Computed values

c-indium(III) oxide, Zn-Ti pair (ZnIn–TiIn), charge state +1, total spin 1/2, In sites with CN = 6 (avg. In–O 2.19 Å) and CN = 6 (avg. 2.19 Å), point group ≈ C1 | DD-PBE0 on HSE06 geometries (remark: a lower, rearranged state exists) | sum of In atomic spin populations -0.02 electrons | sum of O atomic spin populations 1.02 electrons | sum of Ti atomic spin populations 0.00 electrons | sum of Zn atomic spin populations 0.00 electrons